low-density a-InGaZnO₄ (ρ = 5.24 g/cm³), Zn atom (bonded to 4 O; 2.27 Å from the defect) at an O vacancy holding one H (charge +1; as H on metal; the missing O was bonded to 2 In and 2 Zn; nearest metals In at 2.0 Å, Zn at 2.2 Å, In at 2.2 Å, Zn at 2.3 Å and Ga at 3.4 Å); DFT (r2SCAN) (remark: such values missed their lab check; a learned potential made the glass); zinc-67 quadrupolar coupling C_Q: -33.8 MHz; EFG tensor asymmetry: 0.83